Calculated properties

Mn-Fe-Co compound MnFeCo (Fmm2, orthorhombic), (100) surface, 5.5 Å slab
functional: PBE
density of states within about 0.2 eV of the Fermi level: 1.329 states/eV per atom
spin polarisation near the Fermi level: -15.21 %
largest spin moment on one atom: 3.888 μB

WAl5 (P6322), (10-10) surface, 12.6 Å film
functional: PBE
density of states within about 0.2 eV of the Fermi level: 0.340 states/eV per atom

Co-Mn compound CoMn (R-3m, rhombohedral), (10-10) surface, 3.5 Å slab
functional: PBE
remark: doubtful
density of states within about 0.2 eV of the Fermi level: 2.012 states/eV per atom

silver germanide (Ag3Ge) (P-6m2, hexagonal)
functional: PBE
density of states within about 0.2 eV of the Fermi level: 0.272 states/eV per atom

bcc indium
functional: WC
density of states within about 0.2 eV of the Fermi level: 0.476 states/eV per atom
mean Fermi velocity: 14.41 10⁵ m/s

niobium selenide (Nb2Se3) (P21/m, monoclinic), (010) surface, 3.4 Å slab
functional: PBE
density of states within about 0.2 eV of the Fermi level: 1.066 states/eV per atom

Ti-Ga-Al compound Ti6GaAl5 (C2/m, monoclinic), (001) surface, 5.9 Å slab
functional: PBEsol
density of states within about 0.2 eV of the Fermi level: 1.260 states/eV per atom

Mn-Fe-Ni compound MnFe2Ni9 (P-3m1, trigonal), (0001) surface, 6.1 Å slab
functional: PBEsol
density of states within about 0.2 eV of the Fermi level: 1.093 states/eV per atom
spin polarisation near the Fermi level: -46.15 %
largest spin moment on one atom: 3.014 μB

cobalt disilicide, (111)-oriented film, roughly 12 Å in thickness, outermost Si sites occupied by V
functional: LDA
density of states within about 0.2 eV of the Fermi level: 0.451 states/eV per atom
largest spin moment on one atom: 0.000 μB

antimony, (0001)-oriented film, roughly 15 Å in thickness, outermost Sb sites occupied by As
functional: LDA
density of states within about 0.2 eV of the Fermi level: 0.155 states/eV per atom

tin copper sulfide (SnCuS2) (P4mm, tetragonal), atomically thin sheet, number of layers: 2
functional: rSCAN
remark: doubtful: the k-mesh, or the interpolation on it, may be too coarse
density of states within about 0.2 eV of the Fermi level: 0.383 states/eV per atom

Co2NiSi6 (P-3m1)
functional: PBEsol
density of states within about 0.2 eV of the Fermi level: 0.225 states/eV per atom

W-Mo compound W2Mo, (001)-oriented film, roughly 14 Å in thickness, outermost W sites occupied by Ta
functional: PBE
density of states within about 0.2 eV of the Fermi level: 0.907 states/eV per atom

CoCuAl2 (Cmmm), (010) surface, 14.0 Å film
functional: LDA
density of states within about 0.2 eV of the Fermi level: 0.709 states/eV per atom

BiCrS2Br2 (Pmm2, orthorhombic), atomically thin sheet, 1L
functional: rev-vdW-DF2
remark: doubtful: differences from other cells or methods may come from unequal k-meshes, smearings or other settings
density of states within about 0.2 eV of the Fermi level: 0.224 states/eV per atom

Ru-Fe compound RuFe (Pm-3m, cubic), (110) surface, 4.2 Å slab
functional: PBE
density of states within about 0.2 eV of the Fermi level: 1.456 states/eV per atom
spin polarisation near the Fermi level: 7.68 %
largest spin moment on one atom: 2.787 μB

Pd-Ni compound PdNi (R-3m, rhombohedral)
functional: LDA
density of states within about 0.2 eV of the Fermi level: 1.584 states/eV per atom
mean Fermi velocity: 2.986 10⁵ m/s
spin polarisation near the Fermi level: -74.49 %
largest spin moment on one atom: 0.816 μB

PbSiGe2(11-20) slab (P3m1, trigonal), 4.2 Å slab
functional: r2SCAN+SOC
remark: doubtful
density of states within about 0.2 eV of the Fermi level: 0.280 states/eV per atom

TiGeSi(010) slab (Imm2, orthorhombic), 5.2 Å slab
functional: r²SCAN
density of states within about 0.2 eV of the Fermi level: 0.681 states/eV per atom

In2TeSe, (110) film, about 9 Å thick ({100} on the underlying cubic axes), with La for the outermost In
functional: r2SCAN+SOC
density of states within about 0.2 eV of the Fermi level: 0.308 states/eV per atom

TiH2, (111) film, about 10 Å thick, with Br for the outermost H
functional: PBEsol
density of states within about 0.2 eV of the Fermi level: 0.484 states/eV per atom

nickel monosilicide, (001)-oriented film, roughly 11 Å in thickness, outermost Si sites occupied by Ge
functional: r²SCAN
density of states within about 0.2 eV of the Fermi level: 0.368 states/eV per atom

MnP-type platinum silicide(100) slab, 8.4 Å slab
functional: PBEsol
remark: doubtful
density of states within about 0.2 eV of the Fermi level: 0.353 states/eV per atom

strontium indium aluminum antimonide (SrInAl2Sb) (P3m1, trigonal)
functional: LDA
density of states within about 0.2 eV of the Fermi level: 0.320 states/eV per atom